Calculations on CoPd5 [R32, rhombohedral] (-2% (0001) biaxial strain) with DFT (LDA) yield an electronic DOS in a window of about ±0.2 eV centered on the Fermi energy of 1.343 states/eV per atom, a spin polarisation in the vicinity of the Fermi level of -55.07 % and a largest on-site spin moment of 2.076 μ_B.